First-principles data

| Crystal | Case | Theory | Remark | Result |
|---|---|---|---|---|
| corundum (aluminum oxide) | point defect C_O, charge -2, C1 symmetry, atom: the defect's C, with 5 Al as neighbours | DFT (r2SCAN) | - | Einstein frequency along the stiffest axis (all other atoms fixed) 944 1/cm; single-atom vibrational frequency along the axis of intermediate stiffness with all other atoms frozen 834 1/cm; single-atom vibrational frequency in the softest direction with all other atoms frozen 725 1/cm |
| gas-phase dissociation Mo(NtBu)2(NH2)2⁻ → Mo(NtBu)(NH2)2 + NtBu⁻ | - | ωB97M-V//ωB97X-D3(BJ) | not checked against measurements; far from the other functionals; a ground state's spin is unsure | energy change on dissociation at 0 K 4.88 eV |
| 2H-WS2 (P63/mmc) with N on 2.08% of the S sites (7.7×10²⁰ cm⁻³) | bulk layered crystal, periodic array of neutral dopants, at the undoped r2SCAN+rVV10 lattice, no spin-orbit coupling | r²SCAN on r²SCAN+rVV10 geometries | the same calculation in HSE06 missed its lab check | optical hole mass with EF shifted rigidly in the undoped host bands to give the same hole count 0.791 m_e; unscreened plasma energy of the undoped host in the rigid-band approximation at the same hole concentration 1.16 eV |
| monoclinic hafnia | point defect Fe_Hf, in its lowest form at each charge | hybrid DFT (HSE06) | the spin is unsure; the supercell may bias an open shell's anisotropy; not checked against measurements | thermodynamic transition level ε(0/-1) relative to the valence band maximum at a hydrostatic volumetric strain of -1.5% 0.748 eV; thermodynamic transition level ε(0/-1) relative to the valence band maximum at a hydrostatic volumetric strain of +1.5% 0.700 eV; Fermi level above EV at which the stable charge state changes between 0 and -1, with -2% biaxial strain in the (001) plane 0.926 eV; Fermi level above EV at which the stable charge state changes between 0 and -1, with +2% biaxial strain in the (001) plane 0.612 eV; CTL (0/-1) referenced to the valence band edge at -1% strain, uniaxial loading along [100] 0.760 eV; CTL (0/-1) referenced to the valence band edge at +1% strain, uniaxial loading along [100] 0.673 eV |